Calculated properties

An O atom (bonded to 2 Hf at 1.94 to 1.97 Å with an angle of 136°; 2.4 Å from the defect's centre; 7.0 Å into the amorphous HfO2 from the interface) at an O vacancy (charge 0; 5.3 Å into the amorphous HfO2 from the interface) in a stack of HfO2-covered Si(001) was studied in PBEsol ΔSCF on HSE06 geometries (remark: atoms' shifts narrowly missed their lab check; one small model of the interface), where its ΔBE (O 1s, same atom, with defect minus without) equals -0.17 eV, its O 1s core-level shift in the initial-state approximation, with respect to the same atom in the absence of the defect equals -0.01 eV and its final-state (screening) contribution to the O 1s binding energy shift relative to the same atom in the defect-free structure equals -0.16 eV.

Within DFT (r2SCAN), a Ga atom (with a share of the trapped electrons; neighbours O at 1.82, 1.88 and 1.97 Å; nearest metal Ga at 2.44 Å; 1.87 Å from the defect) at an O vacancy (charge 0; the missing O was bonded to 2 Ga and 1 Zn; nearest metals Ga at 1.6 Å, Ga at 1.9 Å, Zn at 2.6 Å, Ga at 3.0 Å and Ga at 3.1 Å) in In-Ga-Zn oxide (amorphous, 1:2:1 metal atomic ratio) (remark: not checked against measurements; a learned potential made the glass; with the core hole its sign may differ) is found to have a Ga 1s BE shift (initial state only) vs. mean Ga BE of the defect-free film of 0.19 eV and an initial-state gallium 1s core-electron binding energy minus that of the same atom without the defect of 0.19 eV.

gaseous ZnBr (name: zinc monobromide) was studied in binary-encounter-Bethe (BEB) theory on G0W0 levels//ωB97X-D3(BJ) (remark: this method missed its lab check), where its maximum total electron ionization cross section σ_max equals 7.92 Å².

Si3H8/PtSi(011) (b < a < c setting, Si-terminated) with 6.3 Cl/nm² preadsorbed (1.58 nm² cell) was studied in rev-vdW-DF2 (remark: this method missed its lab check on clean surfaces), where its adsorption energy (negative values indicate binding) equals -0.36 eV and its adsorption energy penalty vs. the clean surface (positive = weaker binding) equals 0.12 eV.

Within DD-RSH-CAM, the point defect H_i in ferroelectric NbLiO3 (remark: a lower state may be missing; the carriers may be the host's own; a charge may not be stable; not checked against measurements) is found to have a (0/-1) CTL below the CBM of 0.44 eV.

Within HSE06 on r²SCAN+rVV10 geometries, o-HfO2 (Pca2₁, polar) with 3.12% of O sites vacant and uncompensated ((111) film at +2% biaxial strain, Hf32O62 cell, uniform polarization reversal through the tetragonal structure) (remark: the tetragonal structure is distorted) is found to have a calculated electronic band gap (at the transition state) of 2.26 eV.

An O atom (bonded to 4 Zn; 3.83 Å from the defect) at interstitial H (charge -1; as a hydroxyl; nearest metals Zn at 2.0 Å, Zn at 2.3 Å, Zn at 2.5 Å, Zn at 2.5 Å and Zn at 2.8 Å) in amorphous ternary oxide containing indium and zinc in a mole ratio of 1 to 5 was studied in DFT (r2SCAN) (remark: not checked against measurements; a learned potential made the glass; it may ionize in a larger cell; metals trap two of the electrons, and in HSE06 such forms are almost never as stable as charge +1; without the cell's charged background, about 0.2 eV higher per unit of positive charge; with the core hole its sign may differ), where its O 1s BE shift (initial state only) vs. mean O BE of the defect-free film equals 0.18 eV and its initial-state oxygen 1s core-electron binding energy minus that of the same atom without the defect equals 0.08 eV.

Within rev-vdW-DF2, the reaction Sc(Cp)* → Sc(cyclo[CCHCHCHCH])* + H* on Al/Sc-terminated Al3Sc(111) precovered with 6.9 Sc per nm² (1.16 nm² cell) (remark: this method missed its lab check on clean surfaces' barriers) is found to have a transition-state destabilisation relative to the clean surface, both energies referenced to the gas (positive = less stable) of -1.53 eV.

The recoil ejection of Cu from the surface of bare Cu(100) surface (kick 50° from the outward normal at a random open azimuth to the Cu atom, which has 8 Cu-Cu bonds to the surface and is outermost, 1.01 nm² cell at 0 K) was studied in r²SCAN+rVV10 on r²SCAN geometries (remark: the same calculation in r2SCAN missed its lab check on differences between elements' cohesive energies), where its frozen-geometry removal energy E_rem of neutral Cu equals 4.80 eV.

Within DFT (PBEsol), interstitial B diffusion in GaSb (path: the lowest for long-range travel, charge +1) (remark: a rival form or path lies close; not checked against measurements) is found to have a lowest principal value of the elastic dipole difference, saddle point minus orientation-averaged ground state (positive = expansive) of -1.0 eV, a second-largest eigenvalue of the migration dipole tensor P_sad − ⟨Pgs⟩, ground state averaged over its orientations, positive sign for dilation of 3.3 eV and a largest principal value of the saddle-point elastic dipole tensor relative to the orientationally averaged ground-state dipole tensor (positive for lattice expansion) of 9.3 eV.

The reaction Si-N + HBr → Si-Br + H-N of one molecule with one Si-N bond in Si-rich hydrogenated amorphous silicon nitride (a-SiN:H, 13 at.% H, Si52N56H16 supercell) (at one 1.78 Å bond picked for a low transition state, with the attacked Si bonded to 3 N and 1 Si, and the leaving N to 3 Si at angles of 103° and 113° to the bond) was studied in PBE0-D3(BJ) on r²SCAN+rVV10 geometries (remark: the same calculation in r2SCAN+rVV10 missed its lab check on reaction energies; the glass is a bond-switching model; the attacked bond doesn't fully break), where its ΔEr with respect to the isolated gas molecule and the empty glass host (exothermic if < 0) equals -0.89 eV.

Within harmonic transition-state theory on RPBE//rev-vdW-DF2, the reaction Ru(Me-amd)2(CO)2* → Ru(Me-amd)(CO)2* + Me-amd* on Ru(0001) precovered with 1.9 Me-amd per nm² (1.59 nm² cell, Me-amd: N,N'-dimethylacetamidinate) (remark: may be too fast, as any rise to the separated fragments isn't counted) is found to have a log10(reaction probability per collision from the gas) at 300 °C, site blocking by the layer ignored of -32.9.

Within PBEsol on rescaled r²SCAN geometries, a substrate-free layer, 0.89 nm thick, parallel to the (001) plane of AlCu3 (space group Pmmn, #59) (with the a axis shorter than b, 8 atomic layers, both faces Al/Cu-terminated and cut 0.77 Å above the next Cu layer) is found to have a N(EF) of 0.273 states/(eV atom).

Within DFT (r2SCAN), Mo on In's site next to a vacancy of In in bixbyite In2O3 (space group Ia-3) (charge 0, on the In site with 6 O at 2.18 Å and the In site with 6 O at 2.13 to 2.23 Å) (remark: such values missed their lab check) is found to have an O 1s BE shift vs. defect-free bulk in the initial-state approximation (single atom 3.0 Å from the defect centre, higher-valued of 2 environments at this distance) of 0.71 eV, a defect-induced change in the 1s binding energy of one oxygen atom 3.5 Å from the center of the defect (initial-state model, relative to the perfect crystal) of 0.73 eV and an initial-state O 1s BE shift vs. the perfect crystal (avg. of 2 atoms, 3.9 Å from defect center) of -1.12 eV.

An In atom (bonded to 4 O and 1 H; to 5 O without the defect; 2.02 Å from the defect) at interstitial H (charge -1; as H on metal; nearest metals Zn at 1.6 Å, In at 2.0 Å, In at 3.3 Å, In at 3.3 Å and Zn at 3.4 Å) in In-Ga-Zn oxide (amorphous, 5:1:6 metal atomic ratio) was studied in DFT (r2SCAN) (remark: such values missed their lab check, which had only other elements; a learned potential made the glass; usually not the lowest form at this charge), where its ¹¹⁵In quadrupole coupling C_Q (eQV_zz/h) equals 279 MHz and its ηQ equals 0.21.

The reaction In(CH3)2* → InCH3* + CH3* (decomposition of an adsorbed fragment; the group's CH3 moves to a surface In atom that is three or more bonds from its site, and its In atom bonds to a surface In atom that is bonded to its site) at two bonded surface atoms (In-CH3 and As-In(CH3)2) on otherwise uncovered (110) surface of InAs (1.57 nm² cell) was studied in r²SCAN+rVV10, where its ZPE correction to the barrier equals -0.01 eV and its zero-point correction to ΔE_rxn equals 0.00 eV.